Calculated properties

formula  symmetry  system  functional  remark  formation energy E_f [eV]
SnSi3C2Ge2  P3m1  neutral Ge-on-Sn antisite, 32-atom cell, from the pure elements  PBEsol  -  -0.14
C6Si5Sn  P3m1, #156  neutral H_i center, 36-atom host supercell, chemical potentials taken from the elemental phases  r²SCAN  doubtful: it includes the strain energy of another functional's geometry  2.44
CuGeLa3Se7  P6_3, #173  neutral Cu_Se center (site 1 of 3), 24-atom host supercell, chemical potentials taken from the elemental phases  PBE  -  3.00
ordered GaP0.5As0.5  R3m, #160  neutral V_As center (site 1 of 2), 32-atom host supercell, chemical potentials taken from the elemental phases  PBEsol  doubtful: it includes the strain energy of another functional's geometry  2.60
GaInO3  R3c, #161  neutral V_Ga center, 40-atom host supercell, chemical potentials taken from the elemental phases  r²SCAN  -  9.64
CsO8P2Sb  P-3, #147  neutral V_O center (4-fold site), 36-atom host supercell, chemical potentials taken from the elemental phases  PBEsol  -  3.84
CSi4Sn  P3m1, #156  neutral V_Si center (next to 3 C and 1 Si), biaxial ε∥ = -1.6%, (0001) plane in the ordered lattice's basis, cell size 24 atoms, μi at pure-element values  PBEsol  doubtful  -0.76
AlC4HfZr2  Pmmm, #47  neutral Zr_Hf center, 32-atom host supercell, chemical potentials taken from the elemental phases  r²SCAN  -  0.24
CRe2  P6_3/mmc, #194  neutral V_Re center, supercell of 24 atoms, under carbon-rich conditions  PET-OMAD-S (machine-learned potential)  -  4.46
CuInP4Sn2  I-4, #82  neutral V_In center, 32-atom host supercell, chemical potentials taken from the elemental phases  LDA  doubtful: it includes the strain energy of another functional's geometry  3.24
Ba2TiTaO6  P4/mmm  neutral Ba vacancy, 30-atom cell, from the pure elements  PBE  -  3.16
Mo3Se2Te6W  Pmm2, #25  neutral H_i center, 24-atom host supercell, chemical potentials taken from the elemental phases  rev-vdW-DF2  -  0.53